{"formula": "VSn2S3Se3", "sg": "R3", "case": "-1.2% biaxial strain in the (0001) plane", "xc": "HSE06+D3(BJ)", "calculated band gap [eV]": 0.00}
{"formula": "GaAl2BAs4", "sg": "Amm2", "xc": "B1WC", "calculated band gap [eV]": 1.21}
{"formula": "InSb3STe3Se2", "sg": "Cm", "xc": "GW (G₀W₀@HSE06)", "calculated band gap [eV]": 0.94}
{"formula": "ordered Si1.5Ge0.5C3", "sg": "Cm, monoclinic", "case": "+1.5% (100) biaxial strain", "xc": "RS-DDH", "calculated band gap [eV]": 1.31}
{"formula": "Sr2Ru4Si3Ge", "sg": "Amm2, orthorhombic", "case": "under 10 GPa pressure", "xc": "r2SCAN-L", "calculated band gap [eV]": 0.00}
{"formula": "CsRb2Au3", "sg": "P4/mmm", "xc": "TASK", "calculated band gap [eV]": 2.21}
{"formula": "ZrZnCoAl", "sg": "F-43m, cubic", "xc": "HSE06 hybrid DFT", "calculated band gap [eV]": 0.30}
{"formula": "NaSrAlH6", "sg": "F-43m, cubic", "xc": "HSE06 hybrid DFT", "calculated band gap [eV]": 3.62}
{"formula": "Ag2AuIn", "sg": "P4/mmm, tetragonal", "xc": "HISS", "calculated band gap [eV]": 0.00}
{"formula": "In3Al2PSb4", "sg": "R3m, rhombohedral", "case": "+2% (0001) biaxial strain", "xc": "r2SCAN+SOC", "calculated band gap [eV]": 0.00}
{"formula": "RbIF", "sg": "I4/mmm, tetragonal", "case": "using the CsIF cell parameters", "xc": "DD-RSH-CAM", "calculated band gap [eV]": 4.67}
{"formula": "Ca6S5Se", "sg": "C2/m, monoclinic", "case": "under 8 GPa pressure", "xc": "HSE06 hybrid DFT", "calculated band gap [eV]": 3.02}
{"formula": "GeBi2Te4", "sg": "R-3m, rhombohedral", "case": "uniaxial [1-100] strain of +1.5%, laterally clamped", "xc": "optB86b-vdW", "calculated band gap [eV]": 0.64, "measured": "unstrained GeBi2Te4 (R-3m): band gap 0.18 eV"}
{"formula": "Zr3ScCd4", "sg": "I4mm, tetragonal", "xc": "r2SCAN meta-GGA", "calculated band gap [eV]": 0.00}
{"formula": "IrPt", "sg": "R-3m, rhombohedral", "xc": "DFT-LDA", "calculated band gap [eV]": 0.00}
{"formula": "CsNa2RhCl6", "sg": "R-3, rhombohedral", "case": "under 6 GPa pressure", "xc": "MS2", "calculated band gap [eV]": 2.69}